Simulation summary

Q: What does HSE06-D3(BJ)//r²SCAN+rVV10 give for the ligand transfer F* + AlCl(CH3)2 → Cl* + AlF(CH3)2, which hands Cl to a top Al atom (originally bonded to 3 O and 3 F) on fluorinated α-Al2O3(0001) with 15.3 F/nm² (1.37 nm² cell) (remark: r2SCAN+rVV10 missed its lab check on barriers; a surface atom is also pulled from its site; the product has a lower form)?
A: The overall barrier including desorption (largest rise from any state to a later one) is 3.06 eV.

Task: estimate the rev-vdW-DF2 result for inward diffusion of C at the Si-terminated TaSi2(10-12) surface (1.0 C atoms/nm², from its most stable site on the surface to that up to 2.15 Å deep) (remark: not checked against measurements).
Answer: ZPE-uncorrected overall barrier 1.03 eV, ZPE-corrected barrier minus uncorrected barrier -0.02 eV and rate prefactor ν at 300 °C 8.6e+12 s⁻¹

Q: What does r²SCAN+rVV10 give for the etch step *IrO + *O → IrO2(g) (the Ir is an adatom, and takes O from the terrace) on O-covered Ir(111) (3.9 O atoms per nm² on the terrace) (1.02 nm² cell) (remark: not checked against measurements; a higher saddle may lie on the way; the open-shell product is less sure)?
A: The overall barrier including desorption (largest rise from any state to a later one) is 4.11 eV.

Task: estimate the BEEF-vdW on rescaled rev-vdW-DF2 geometries result for O penetration into Rh(111) (1.8 O atoms/nm², from its most stable site up to 2.15 Å deep to that 2.15 to 4.3 Å deep).
Answer: ZPE-uncorrected overall barrier 2.09 eV

Q: What does RPBE on rescaled rev-vdW-DF2 geometries give for inward diffusion of N at the Ta(110) surface (1.6 N atoms/nm², from its most stable site up to 2.15 Å deep to that 2.15 to 4.3 Å deep)?
A: The ZPE-uncorrected overall barrier is 1.52 eV.

Q: What does RPBE//r²SCAN+rVV10 give for the etch step *HfF2 + *O + HF(g) + H2O(g) → *HfF2-F + *O-H + H2O(g) (HF splitting its H-F bond over HfF2 and O, with H2O as the proton's relay) on fluorinated monoclinic HfO2(001), with 7.6 bridging F per nm² (1.06 nm² cell) (remark: not checked against measurements; no saddle was found; the barrier from the intact adsorbed state is unknown; the surface is metastable, as it has a lower form)?
A: The overall barrier including desorption (largest rise from any state to a later one) is 0.35 eV.

Q: What does r²SCAN+rVV10 give for the etch step (*Si)3Si• + FNO(g) → (*Si)3SiF + NO(g) (the dangling bond taking F from FNO) on Si(111):H (1 H per top Si) (1.15 nm² cell) (remark: this method missed its lab check on barriers; no saddle was found; other bonds change too; semilocal DFT tends to lower or remove radicals' barriers)?
A: The overall energy barrier (largest increase from any state to a subsequent one, including desorption) is 0.66 eV.

Task: estimate the RPBE//r²SCAN+rVV10 result for the etch step *RuF3 + *F → RuF4(g) (the Ru is an adatom, and takes F from the terrace) on F-covered Ru(0001) (8.9 F atoms per nm² on the terrace) (1.01 nm² cell) (remark: not checked against measurements; the open-shell product is less sure; the path was followed in a higher electronic state).
Answer: overall barrier including desorption (largest rise from any state to a later one) 1.25 eV

Task: estimate the r²SCAN+rVV10 result for the etch step *AlF + *F → AlF2(g) (the Al is an adatom, and takes F from the terrace) on RuAl(110) with 4.0 fluorine atoms per square nanometre on the terrace (1.00 nm² cell) (remark: not checked against measurements; a higher saddle may lie on the way; its electronic state is in doubt; r2SCAN+rVV10's magnetism here may be an artefact; the open-shell product is less sure).
Answer: overall barrier including desorption (largest rise from any state to a later one) 3.44 eV

Q: What does RPBE on rescaled rev-vdW-DF2 geometries give for H penetration into Mo(110) (1.8 H atoms/nm², from its most stable site on the surface to that up to 2.15 Å deep)?
A: The ZPE-uncorrected overall barrier is 1.44 eV.

Q: What does HSE06-D3(BJ)//r²SCAN+rVV10 with a CCSD(T) cluster correction give for the reaction O-SiH2(NEt2)* + OH → O-SiH(NEt2)* + H2O (hydrogen abstraction by a radical; following O-H* + SiH2(NEt2)2 → O-SiH2(NEt2)* + HNEt2; the grafted Si is bonded to one O of the surface) on hydroxylated α-cristobalite SiO2(101) (single silanols, 4.9 OH/nm²) (1.63 nm² cell) (remark: not checked against measurements; no saddle was found)?
A: The overall energy barrier including desorption (largest rise from any state to a subsequent one) is 0.57 eV.

Task: estimate the RPBE//r²SCAN+rVV10 result for the etch step (*Si)SiF3 + F(g) → *Si• + SiF4(g) (F• breaking the last Si-Si back bond; once the site has reacted with 2 F2) on Si0.5Ge0.5(100)(2×1) with one F per dimer atom (at a site where one Si atom starts bonded to F at 1.56, F at 1.59, F at 1.60, Si at 2.34 Å, 1.22 nm² cell) (remark: r2SCAN+rVV10 missed its lab check on barriers; its electronic state is in doubt; no saddle was found; one random arrangement of the alloy; semilocal DFT tends to lower or remove radicals' barriers).
Answer: overall barrier including desorption (largest rise from any state to a later one) 0.00 eV